Task: estimate the DFT-r2SCAN result for B_i in Zr (P6_3/mmc) (energetically preferred site, B with 6 neighboring Zr).
Answer: QTAIM atomic charge q(B) -2.15 e and volume of the B atom's Bader basin 15.9 Å^3

Task: estimate the DFT-r2SCAN result for a N_B-B_N pair in h-BN (at the measured lattice, charge 0, atom: B with 2 N at 1.34 to 1.44 Å and 1 B at 1.67 Å, 1.1 Å from the defect) (remark: the vacancy's electrons may be shared out unevenly).
Answer: ground-state q_Bader(B) 1.52 e and defect-induced change in the Bader charge on boron -0.70 e

Q: What does DFT-r2SCAN give for B_i in amorphous WSi2 (initially placed in the largest voids and relaxed, averaged over sites) (remark: a learned potential made the glass)?
A: The electrons lost by B at the lowest-barrier hop's transition state (Bader analysis) is -1.51 e, the QTAIM atomic volume of B at the saddle point of the hop with the smallest migration barrier is 12.2 Å^3, the μ(B) at the saddle point, lowest-barrier hop is 0 μB and the d_min(B–X), X = any atom, at the lowest-energy-barrier saddle point is 2.01 angstrom.

Task: estimate the DFT-r2SCAN result for B on Al's site next to S on N's site in wurtzite AlN (P63mc) (charge -1, atom: B with 3 N at 1.68 to 1.69 Å and 2 Al at 2.19 to 2.20 Å, part of the defect).
Answer: ground-state q_Bader(B) 0.76 e

Task: estimate the DFT-r2SCAN result for B_i in ZrSi2 (Cmcm) (ground-state configuration, B kicks out Si and occupies its site, 3 Si neighbours, host Si off lattice sites).
Answer: QTAIM atomic charge q(B) -1.68 e and volume of the B atom's Bader basin 14.1 Å^3